Simulation summary

F at the Mo(110)/N-terminated wurtzite AlN(000-1) coincidence interface, one solute atom per 0.84 nm², matched at 6:5 surface cells, rotated by 19.5°, AlN strained by 1.4% and -0.6% | RPBE (remark: the same calculation in r2SCAN missed its lab check; an idealized interface, with no sites tried inside the AlN; a lower, rearranged form isn't counted; a lower, rearranged form on a fracture surface isn't counted) | free-surface minus interface segregation energy per solute atom (Rice-Wang, negative = embrittling), with the solute on the Mo fracture surface: -1.95 eV
Mn segregated at the Σ9 (114)[1-10] symmetric tilt grain boundary in fcc Rh, one solute atom per 1.23 nm² | RPBE (remark: only its sign in r2SCAN was checked against measurements; the fracture surfaces are metastable) | effect of solute on work of separation, per solute atom, Rice-Wang (positive = cohesion-enhancing, negative = embrittling), ground-state solute site on either fracture surface: 0.01 eV
interstitial F at the coincidence interface of Al-terminated θ-CuAl2(001) with TiN(001), one solute atom per 0.72 nm², matched at 1:4 surface cells, rotated by 0°, TiN strained by 0.3% and 0.3% | DFT (r2SCAN) (remark: this method missed its lab check; an idealized interface, with no sites tried inside the TiN) | Rice-Wang change in cleavage work per impurity atom (negative when embrittling), impurity left on the TiN side of the cleaved interface: -0.50 eV | ΔW$_{sep}$/A, solute on the TiN fracture surface: -0.11 J/m2
Ag at the CSL interface of Cu(111) with two graphene layers, one solute atom per 0.66 nm², matched at 12:13 surface cells, rotated by 16.1°, graphene strained by -1.5% and -1.5% | rev-vdW-DF2 (remark: the same calculation in r2SCAN missed its lab check; an idealized interface, with no sites tried inside the graphene) | free-surface minus interface segregation energy per solute atom (Rice-Wang, negative = embrittling), with the solute on the Cu fracture surface: -0.02 eV
Mg substituting for Si at the (110) twin boundary in MnP-type NiSi, one solute atom per 0.68 nm² | DFT (r2SCAN) (remark: not checked against measurements; the fracture surfaces are metastable) | Rice-Wang embrittlement energy per solute atom, signed negative for embrittlers and positive for cohesion enhancers, solute not redistributed after cleavage: -0.31 eV | change in work of separation per unit area (solute left in its as-cleaved position): -0.07 J/m2 | energy to transfer the solute from a substitutional site in bulk NiSi to the free-surface site where cleavage leaves it: -0.71 eV
sigma-9 (221)[1-10] symmetric tilt grain boundary in bcc Mo containing W, one solute atom per 0.89 nm² | RPBE (remark: only its sign in r2SCAN was checked against measurements) | effect of solute on work of separation, per solute atom, Rice-Wang (positive = cohesion-enhancing, negative = embrittling), ground-state solute site on either fracture surface: 0.01 eV
Th at the Σ9 (221)[1-10] symmetric tilt grain boundary in fcc Ir, one solute atom per 0.89 nm² | DFT (r2SCAN) (remark: only its sign was checked against measurements) | effect of solute on work of separation, per solute atom, Rice-Wang (positive = cohesion-enhancing, negative = embrittling), ground-state solute site on either fracture surface: -2.52 eV | change in ideal work of separation per area, solute in its most stable free-surface site on either side: -0.46 J/m2
interstitial N at the coincidence interface of B20 CoSi(001) with N-terminated TiN(111), one solute atom per 1.15 nm², matched at 6:15 surface cells, rotated by 0°, TiN strained by 1.5% and -2.4% | RPBE (remark: the same calculation in r2SCAN missed its lab check; an idealized interface, with no sites tried inside the TiN; the host has moments that may be an artifact; the interface was relaxed in a higher electronic state) | Rice-Wang change in cleavage work per impurity atom (negative when embrittling), impurity left on the TiN side of the cleaved interface: 0.07 eV
interstitial O at the Al$_3$Sc(111)/N-terminated TiN(111) coincidence interface, one solute atom per 0.87 nm², matched at 1:4 surface cells, rotated by 0°, TiN strained by -3.4% and -3.4% | DFT (PBEsol) (remark: the same calculation in r2SCAN missed its lab check; an idealized interface, with no sites tried inside the TiN; the fracture surfaces are metastable; the conductor would break within itself first) | Rice-Wang change in cleavage work per impurity atom (negative when embrittling), impurity left on the TiN side of the cleaved interface: 3.89 eV
interstitial N at the coincidence interface of NiAl(110) with Ru(0001), one solute atom per 0.93 nm², matched at 8:15 surface cells, rotated by 30°, Ru strained by -0.2% and -2.2% | DFT (PBEsol) (remark: the same calculation in r2SCAN missed its lab check; an idealized interface, with no sites tried inside the Ru; the conductor would break within itself first) | Rice-Wang change in cleavage work per impurity atom (negative when embrittling), impurity left on the NiAl side of the cleaved interface: -0.54 eV
interstitial C at the metastable form of the coincidence interface of C54 TiSi2(001) with N-terminated TiN(111), one solute atom per 1.38 nm², matched at 7:19 surface cells, rotated by 4.2°, TiN strained by -3.1% and -3.6%, with a the shortest axis and c the longest | RPBE (remark: the same calculation in r2SCAN missed its lab check; an idealized interface, with no sites tried inside the TiN; the clean interface may be only metastable; the fracture surfaces are metastable; the host has moments that may be an artifact; the conductor would break within itself first) | Rice-Wang change in cleavage work per impurity atom (negative when embrittling), impurity left on the TiSi$_2$ side of the cleaved interface: -0.17 eV
interfacial N at coincident Ru(0001)/low-quartz SiO$_2$(0001) (O-terminated), one solute atom per 0.82 nm², matched at 13:4 surface cells, rotated by 13.9°, SiO2 strained by -0.9% and -0.9% | DFT (r2SCAN) (remark: this method missed its lab check; an idealized interface, with no sites tried inside the SiO2; the fracture surfaces are metastable; the bare oxygen-rich face may have a lower form) | free-surface minus interface segregation energy per solute atom (Rice-Wang, negative = embrittling), with the solute on the Ru fracture surface: -1.19 eV | solute-induced change in work of separation, with the solute on the Ru side after fracture: -0.23 J/m2
Cl at the coincidence interface of Rh(111) with bcc Ta(110), one solute atom per 0.75 nm², matched at 6:5 surface cells, rotated by 19.5°, Ta strained by -0.4% and -2.4% | RPBE (remark: the same calculation in r2SCAN missed its lab check; an idealized interface, with no sites tried inside the Ta; the conductor would break within itself first) | free-surface minus interface segregation energy per solute atom (Rice-Wang, negative = embrittling), with the solute on the Ta fracture surface: -5.15 eV
As replacing Si at the coincidence heterointerface of the tetragonal polymorph of MoSi$_2$, (110) face, and the Ti-terminated (111) face of TiN, one solute atom per 0.71 nm², matched at 4:9 surface cells, rotated by 0.1°, TiN strained by 0.9% and 0.6% | DFT (PBEsol) (remark: the same calculation in r2SCAN missed its lab check; an idealized interface, with no sites tried inside the TiN; the conductor would break within itself first) | Rice-Wang change in cleavage work per impurity atom (negative when embrittling), impurity left on the TiN side of the cleaved interface: -1.07 eV
interfacial Mg in the Al(111)/Ti-TiN(111) coincidence interface (Ti-terminated TiN), one solute atom per 0.90 nm², matched at 13:12 surface cells, rotated by 16.1°, TiN strained by -1.7% and -1.7% | DFT (r2SCAN) (remark: this method missed its lab check; an idealized interface, with no sites tried inside the TiN; the fracture surfaces are metastable; the conductor would break within itself first) | Rice-Wang change in cleavage work per impurity atom (negative when embrittling), impurity left on the TiN side of the cleaved interface: -0.31 eV | ΔW$_{sep}$/A, solute on the TiN fracture surface: -0.06 J/m2
interstitial O at the coincidence interface of NiAl(110) with Si-terminated 3C-SiC(111), one solute atom per 1.16 nm², matched at 10:14 surface cells, rotated by 10.9°, SiC strained by 1.4% and -0.6% | RPBE (remark: the same calculation in r2SCAN missed its lab check; an idealized interface, with no sites tried inside the SiC; includes a transfer of charge that parted faces wouldn't have) | Rice-Wang change in cleavage work per impurity atom (negative when embrittling), impurity left on the SiC side of the cleaved interface: -0.31 eV
interfacial Re in the Cu(111)/Si$_3$N$_4$(0001) coincidence interface (beta polymorph of Si$_3$N$_4$), one solute atom per 0.50 nm², matched at 9:1 surface cells, rotated by 0°, Si3N4 strained by -0.3% and -0.3% | DFT (r2SCAN) (remark: this method missed its lab check; an idealized interface, with no sites tried inside the Si3N4; the conductor would break within itself first; the fracture surfaces are metastable) | free-surface minus interface segregation energy per solute atom (Rice-Wang, negative = embrittling), with the solute on the Cu fracture surface: 0.57 eV | solute-induced change in work of separation, with the solute on the Cu side after fracture: 0.18 J/m2
S-for-Si substitution at the CoSi$_2$(111)/3C-SiC(111) coincidence-lattice interface with Si/Si terminations, one solute atom per 1.10 nm², matched at 9:13 surface cells, rotated by 13.9°, SiC strained by 1.5% and 1.5% | DFT (PBEsol) (remark: the same calculation in r2SCAN missed its lab check; an idealized interface, with no sites tried inside the SiC) | Rice-Wang change in cleavage work per impurity atom (negative when embrittling), impurity left on the CoSi$_2$ side of the cleaved interface: -0.73 eV
interstitial C at the coincidence interface of tetragonal MoSi2(110) with Ru(0001), one solute atom per 1.24 nm², matched at 7:19 surface cells, rotated by 4.2°, Ru strained by 1.6% and 1.3% | DFT (r2SCAN) (remark: this method missed its lab check; an idealized interface, with no sites tried inside the Ru; the conductor would break within itself first) | Rice-Wang change in cleavage work per impurity atom (negative when embrittling), impurity left on the MoSi$_2$ side of the cleaved interface: -0.64 eV | ΔW$_{sep}$/A, solute on the MoSi$_2$ fracture surface: -0.08 J/m2
Cd solute at the (10-11)[1-210] symmetrical tilt grain boundary in hcp Ti, one solute atom per 0.78 nm² | DFT (r2SCAN) (remark: only its sign was checked against measurements; the host has moments that may be an artifact) | effect of solute on work of separation, per solute atom, Rice-Wang (positive = cohesion-enhancing, negative = embrittling), ground-state solute site on either fracture surface: -0.82 eV | change in ideal work of separation per area, solute in its most stable free-surface site on either side: -0.17 J/m2
Mg substituting for Ti at the (011) twin boundary in C54 TiSi2, one solute atom per 1.13 nm², with a the shortest axis and c the longest | RPBE (remark: not checked against measurements; the fracture surfaces are metastable) | effect of solute on work of separation, per solute atom, Rice-Wang (positive = cohesion-enhancing, negative = embrittling), ground-state solute site on either fracture surface: -1.81 eV
Σ5 (310)[001] symmetric tilt coincidence-site-lattice boundary in CsCl-type NiAl with P occupying the Ni site, one solute atom per 0.78 nm² | DFT (r2SCAN) (remark: not checked against measurements; the host has moments that may be an artifact) | effect of solute on work of separation, per solute atom, Rice-Wang (positive = cohesion-enhancing, negative = embrittling), ground-state solute site on either fracture surface: -1.41 eV | change in ideal work of separation per area, solute in its most stable free-surface site on either side: -0.29 J/m2 | E$_{seg}$^FS (substitutional in bulk NiAl → lowest-energy site on either fracture surface, negative = bound): -3.57 eV
F at the CSL interface of Ir(111) with two graphene layers, one solute atom per 0.83 nm², matched at 13:16 surface cells, rotated by 13.9°, graphene strained by -0.5% and -0.5% | rev-vdW-DF2 (remark: the same calculation in r2SCAN missed its lab check; an idealized interface, with no sites tried inside the graphene) | free-surface minus interface segregation energy per solute atom (Rice-Wang, negative = embrittling), with the solute on the Ir fracture surface: -0.80 eV
Si_Al substitutional defect in the Σ11(113)[1-10] STGB of AuCu3-type Al$_3$Sc, one solute atom per 1.11 nm² | DFT (r2SCAN) (remark: not checked against measurements) | effect of solute on work of separation, per solute atom, Rice-Wang (positive = cohesion-enhancing, negative = embrittling), ground-state solute site on either fracture surface: -0.56 eV | change in ideal work of separation per area, solute in its most stable free-surface site on either side: -0.08 J/m2 | E$_{seg}$^FS (substitutional in bulk Al$_3$Sc → lowest-energy site on either fracture surface, negative = bound): -0.87 eV